DFT results

1. La₄Ni₃Ge [Pmm2]: DFT-r2SCAN field gradient Vzz (Ge) -2.41 ×10²¹ V/m², field gradient's asymmetry (Ge) 0.89, quadrupole coupling size (Ge) 11.4 MHz, highest NQR line (Ge) 1.77 MHz
2. Ba₂Pt₆GaGe [R3̄m]: DFT-r2SCAN field gradient Vzz (Ba) -7.76 ×10²¹ V/m², field gradient's asymmetry (Ba) 0.00, quadrupole coupling size (Ba) 44.3 MHz, highest NQR line (Ba) 22.1 MHz, field gradient Vzz (Ga) -12.3 ×10²¹ V/m², field gradient's asymmetry (Ga) 0.00
3. Al₆C₃N₂ [R3̄m]: DFT-r2SCAN field gradient Vzz (N) -0.66 ×10²¹ V/m², field gradient's asymmetry (N) 0.00, quadrupole coupling size (N) 0.327 MHz, highest NQR line (N) 0.245 MHz
4. Zr₄InSi [P4/mcc]: DFT-r2SCAN field gradient Vzz (Zr) 6.31 ×10²¹ V/m², field gradient's asymmetry (Zr) 0.32, quadrupole coupling size (Zr) 26.8 MHz, highest NQR line (Zr) 7.89 MHz, field gradient Vzz (In) 8.12 ×10²¹ V/m², field gradient's asymmetry (In) 0.00
5. KCuPO₄·H₂O [P2₁/c]: r²SCAN+U field gradient Vzz (K) 1.52 ×10²¹ V/m², field gradient's asymmetry (K) 0.46, quadrupole coupling size (K) 2.21 MHz, highest NQR line (K) 1.14 MHz, field gradient Vzz (Cu) -10.7 ×10²¹ V/m², field gradient's asymmetry (Cu) 0.31
6. Ta₃SeI₃Br₄ [P3m1]: r²SCAN+rVV10 field gradient Vzz (Ta) -15.8 ×10²¹ V/m², field gradient's asymmetry (Ta) 0.10, quadrupole coupling size (Ta) 1213 MHz, highest NQR line (Ta) 260 MHz, field gradient Vzz (Se) -0.67 ×10²¹ V/m², field gradient's asymmetry (Se) 0.00
7. C₁₀H₁₂BrNO₂ [P2₁]: r²SCAN+rVV10 field gradient Vzz (N) -6.77 ×10²¹ V/m², field gradient's asymmetry (N) 0.45, quadrupole coupling size (N) 3.34 MHz, highest NQR line (N) 2.89 MHz, field gradient Vzz (Br) 74.3 ×10²¹ V/m², field gradient's asymmetry (Br) 0.08
8. Cs₂LiPa₂Se₆ [C2/m]: r²SCAN+rVV10 field gradient Vzz (Cs) -11.8 ×10²¹ V/m², field gradient's asymmetry (Cs) 0.13, quadrupole coupling size (Cs) 0.976 MHz, highest NQR line (Cs) 0.209 MHz, field gradient Vzz (Li) 0.022 ×10²¹ V/m², field gradient's asymmetry (Li) 0.04
9. KNa3H4 [I4/mmm]: DFT-r2SCAN field gradient Vzz (K) 1.46 ×10²¹ V/m², field gradient's asymmetry (K) 0.00, quadrupole coupling size (K) 2.13 MHz, highest NQR line (K) 1.06 MHz
10. Sr3Zn2 [P4/mbm]: DFT-r2SCAN field gradient Vzz (Zn) 1.59 ×10²¹ V/m², field gradient's asymmetry (Zn) 0.23, quadrupole coupling size (Zn) 4.70 MHz, highest NQR line (Zn) 1.40 MHz
11. FeU₂Se₅ [C2/c]: DFT-r2SCAN field gradient Vzz (Fe) -11.2 ×10²¹ V/m², field gradient's asymmetry (Fe) 0.28
12. ordered Ba₀.₅Sr₀.₅InGe [P3̄m1]: DFT-r2SCAN field gradient Vzz (Ba) 2.21 ×10²¹ V/m², field gradient's asymmetry (Ba) 0.00, quadrupole coupling size (Ba) 12.6 MHz, highest NQR line (Ba) 6.32 MHz, field gradient Vzz (Sr) 1.67 ×10²¹ V/m², field gradient's asymmetry (Sr) 0.00
13. Ag₂Cr₂PS₆ [C2/m]: DFT-r2SCAN field gradient Vzz (Ag) -17.6 ×10²¹ V/m², field gradient's asymmetry (Ag) 0.12, field gradient Vzz (Cr) 2.04 ×10²¹ V/m², field gradient's asymmetry (Cr) 0.46, quadrupole coupling size (Cr) 7.41 MHz, highest NQR line (Cr) 3.84 MHz
14. Ba₂NiRhBi₄ [Amm2]: r²SCAN+rVV10 field gradient Vzz (Ni) 0.92 ×10²¹ V/m², field gradient's asymmetry (Ni) 0.61, quadrupole coupling size (Ni) 3.60 MHz, highest NQR line (Ni) 1.91 MHz, field gradient Vzz (Rh) -0.26 ×10²¹ V/m², field gradient's asymmetry (Rh) 0.06
15. La₃SnSb [Cmmm]: r²SCAN+rVV10 field gradient Vzz (Sn) -7.72 ×10²¹ V/m², field gradient's asymmetry (Sn) 0.98, field gradient Vzz (Sb) -6.07 ×10²¹ V/m², field gradient's asymmetry (Sb) 0.12, quadrupole coupling size (Sb) 79.8 MHz, highest NQR line (Sb) 23.9 MHz
16. K3BiCl6 [P21/c]: r²SCAN+rVV10 field gradient Vzz (Bi) 3.06 ×10²¹ V/m², field gradient's asymmetry (Bi) 0.90, quadrupole coupling size (Bi) 31.2 MHz, highest NQR line (Bi) 4.84 MHz